First-principles data

1. LaMg$_{3}$(0001) slab [#194], 7.9 Å film: PBEsol E$_{vac}$ − E$_{F}$ 3.29 eV